CeCoIrB$_2$C [F222, orthorhombic] by DFT-r2SCAN => energy of mixing from CeIr2B2C and CeCo2B2C in the I4/mmm structure -22.97 meV/atom